Task: estimate the r2SCAN+U+rVV10 result for triclinic Cu2CrCl6 (P-1).
Answer: nearest-neighbour Cr–Cl distance 2.34 Å and nearest-neighbour Cu–Cl distance 2.35 Å